Computed values

We ran WC on bismuth substituting for germanium (BiGe) (site 2 of 2) in tetragonal ordered Hf0.5Zr0.5GeO4 (I-4, tetragonal) (1 out of 4) (remark: doubtful: the moment doesn't fit the electron count, so bands are partly filled on this k-mesh) and found that its total spin magnetic moment of the cell is 0.809 Bohr magnetons and its maximum atom-resolved spin moment is 0.140 Bohr magnetons.

We ran r2SCAN on a neutral zirconium vacancy (VZr) in ferroelectric orthorhombic zirconium(IV) oxide (24-site supercell) and found that its total spin magnetic moment of the cell is 4 Bohr magnetons and its maximum atom-resolved spin moment is 0.675 Bohr magnetons.

When a neutral scandium vacancy (VSc) in rhombohedral InScO3 (R-3, rhombohedral) (40-site supercell) is calculated with revTPSS, the total spin magnetic moment of the cell is 3 Bohr magnetons and the maximum atom-resolved spin moment is 0.519 Bohr magnetons.

We ran B3LYP on germanium substituting for aluminum (GeAl) in cubic AlAgCs2Cl6 (Fm-3m, cubic) (1 out of 4) (remark: doubtful) and found that its total spin magnetic moment of the cell is 1 Bohr magnetons.

We ran PBE on a neutral Ga-on-Te antisite in Li3SrGaTe4 (P-43m) (36-atom cell) (remark: doubtful) and found that its total spin magnetic moment of the cell is 0.488 Bohr magnetons and its maximum atom-resolved spin moment is 0.024 Bohr magnetons.

When a neutral indium-on-selenium antisite (InSe) in β-indium(II) selenide (32-site supercell) is calculated with r2SCAN+D3(BJ) (remark: doubtful: the moment doesn't fit the electron count, so bands are partly filled on this k-mesh), the total spin magnetic moment of the cell is 0.739 Bohr magnetons and the maximum atom-resolved spin moment is 0.123 Bohr magnetons.

We ran PBE+D3(BJ) on a neutral selenium interstitial (Se_i) in monoclinic ordered W0.75Mo0.25SeTe (Cm, monoclinic) (24-site supercell) (remark: doubtful: the moment doesn't fit the electron count, so bands are partly filled on this k-mesh) and found that its total spin magnetic moment of the cell is 0.573 Bohr magnetons and its maximum atom-resolved spin moment is 0.119 Bohr magnetons.

We ran RPBE on chlorine substituting for oxygen (ClO) (next to 1 Ti and 2 Zr) in orthorhombic ordered Zr0.5Ti0.5O2 (Pmc21, orthorhombic) (1 out of 16) and found that its total spin magnetic moment of the cell is 1 Bohr magnetons and its maximum atom-resolved spin moment is 0.401 Bohr magnetons.

We ran r2SCAN on silicon substituting for gallium (SiGa) (next to 1 As and 3 P) in trigonal Ga2InPAs2 (P3m1, trigonal) (25% Si-doped) (remark: doubtful) and found that its total spin magnetic moment of the cell is 0.143 Bohr magnetons and its maximum atom-resolved spin moment is 0.038 Bohr magnetons.

We ran PBEsol on tantalum substituting for vanadium (Ta_V) in cubic SnCo2V (Fm-3m, cubic) (1 out of 8) and found that its total spin magnetic moment of the cell is 24.11 Bohr magnetons and its maximum atom-resolved spin moment is 1.096 Bohr magnetons.

When a neutral nitrogen vacancy (VN) (site 2 of 2) in trigonal Ga2NAs (P3m1, trigonal) (32-site supercell) is calculated with PBEsol (remark: doubtful), the total spin magnetic moment of the cell is 0.004 Bohr magnetons and the maximum atom-resolved spin moment is 0.000 Bohr magnetons.

We ran PBEsol on a neutral rubidium interstitial (Rb_i) in tetragonal ordered RbCaAs0.5Sb0.5 (P4mm, tetragonal) (+1.5% biaxial strain in the (001) plane, 24-atom supercell) (remark: doubtful) and found that its total spin magnetic moment of the cell is 0.075 Bohr magnetons and its maximum atom-resolved spin moment is 0.003 Bohr magnetons.

When a neutral Sb vacancy in NaSbO3 (Fd-3m) (40-atom cell) is calculated with PBE, the total spin magnetic moment of the cell is 5 Bohr magnetons and the maximum atom-resolved spin moment is 0.600 Bohr magnetons.

We ran PBE on a neutral bismuth vacancy (VBi) in alpha-NaFeO2-type potassium bismuth disulfide (28-site supercell) and found that its total spin magnetic moment of the cell is 3 Bohr magnetons and its maximum atom-resolved spin moment is 0.134 Bohr magnetons.

We ran LDA on gold at a substitutional site (AuNi) in nickel (Ni) (1 out of 27) (remark: doubtful) and found that its total spin magnetic moment of the cell is 16.2 Bohr magnetons.

When silver substituting for cadmium (AgCd) in wurtzite cadmium monoxide (12.5% Ag doping, -1% biaxial strain in the (0001) plane) is calculated with r2SCAN, the total spin magnetic moment of the cell is 1.031 Bohr magnetons and the maximum atom-resolved spin moment is 0.332 Bohr magnetons.

We ran PBE on a neutral interstitial fluorine atom (F_i) in monoclinic cobalt(II) metavanadate (CoV2O6) (C2/m, monoclinic) (27-site supercell) and found that its total spin magnetic moment of the cell is 10 Bohr magnetons and its maximum atom-resolved spin moment is 2.604 Bohr magnetons.

When Cd substituting for Ga (site 2 of 2) in In2Ga2SSe3 (P3m1) (1 in 8) is calculated with PBE+D3 (remark: doubtful), the total spin magnetic moment of the cell is 0.000 Bohr magnetons and the maximum atom-resolved spin moment is 0.000 Bohr magnetons.

We ran PBE+U on Ni substituting for Zn in MgZnO2 (R3m) (1 in 7) and found that its total spin magnetic moment of the cell is 2 Bohr magnetons and its maximum atom-resolved spin moment is 1.779 Bohr magnetons.

When tantalum substituting for molybdenum (TaMo) in tetragonal MoZnSr2O6 (I4/m, tetragonal) (1 out of 4) is calculated with PBEsol (remark: doubtful), the total spin magnetic moment of the cell is 0.917 Bohr magnetons.

When a neutral magnesium vacancy (VMg) in hexagonal Zn2MgO3 (P63mc, hexagonal) (36-site supercell) is calculated with PBE (remark: doubtful: the moment doesn't fit the electron count, so bands are partly filled on this k-mesh), the total spin magnetic moment of the cell is 1.753 Bohr magnetons and the maximum atom-resolved spin moment is 0.304 Bohr magnetons.

When zirconium substituting for tantalum (ZrTa) in LiNbO3-type lithium metatantalate (1 out of 8) is calculated with PBEsol+U, the total spin magnetic moment of the cell is 1 Bohr magnetons and the maximum atom-resolved spin moment is 0.084 Bohr magnetons.

We ran r2SCAN+rVV10 on a neutral N vacancy (next to 1 Al and 3 Sc) in ScAl2N3 (P63mc) (48-atom cell) and found that its total spin magnetic moment of the cell is 1 Bohr magnetons and its maximum atom-resolved spin moment is 0.079 Bohr magnetons.

We ran r2SCAN on a neutral germanium vacancy (VGe) (site 3 of 7) in trigonal ordered Si0.125Ge0.875 (P3m1, trigonal) (72-site supercell) (remark: doubtful) and found that its total spin magnetic moment of the cell is 0.250 Bohr magnetons and its maximum atom-resolved spin moment is 0.053 Bohr magnetons.

When Mn substituting for Ag in rock-salt AgCl (Fm-3m) (1 in 16) is calculated with r2SCAN (remark: doubtful: the moment doesn't fit the electron count, so bands are partly filled on this k-mesh), the total spin magnetic moment of the cell is 4.963 Bohr magnetons and the maximum atom-resolved spin moment is 4.425 Bohr magnetons.

We ran PBE+D3(BJ) on silver substituting for magnesium (AgMg) in β-anhydrous magnesium chloride (1 out of 9) and found that its total spin magnetic moment of the cell is 1 Bohr magnetons and its maximum atom-resolved spin moment is 0.335 Bohr magnetons.

When a neutral Zn vacancy in ZnCdSe2 (R3m) (28-atom cell) is calculated with vdW-DF-C09 (remark: doubtful), the total spin magnetic moment of the cell is 0.282 Bohr magnetons and the maximum atom-resolved spin moment is 0.051 Bohr magnetons.

When a neutral Cr vacancy in ZnCr2O4 (I41/amd) (28-atom cell) is calculated with PBE, the total spin magnetic moment of the cell is 2 Bohr magnetons and the maximum atom-resolved spin moment is 2.322 Bohr magnetons.

We ran PBEsol on Co substituting for Cu in SrCu2O2 (I41/amd) (12.5% Co) and found that its total spin magnetic moment of the cell is 2 Bohr magnetons and its maximum atom-resolved spin moment is 1.742 Bohr magnetons.

When arsenic substituting for selenium (AsSe) (site 1 of 4) in hexagonal ordered W0.75Mo0.25Se2 (P-6m2, hexagonal) (1 out of 24) is calculated with PBE+D3(BJ) (remark: doubtful), the total spin magnetic moment of the cell is 0.224 Bohr magnetons and the maximum atom-resolved spin moment is 0.033 Bohr magnetons.

When a neutral bromine vacancy (VBr) in rhombohedral ordered HfNCl0.5Br0.5 (R3m, rhombohedral) (24-site supercell) is calculated with PBE+D3(BJ) (remark: doubtful), the total spin magnetic moment of the cell is 0.249 Bohr magnetons and the maximum atom-resolved spin moment is 0.036 Bohr magnetons.

When As substituting for S (next to 3 Sn) in ZrSnS2Se2 (P3m1) (1 in 8) is calculated with LDA (remark: doubtful: the moment doesn't fit the electron count, so bands are partly filled on this k-mesh), the total spin magnetic moment of the cell is 0.738 Bohr magnetons and the maximum atom-resolved spin moment is 0.228 Bohr magnetons.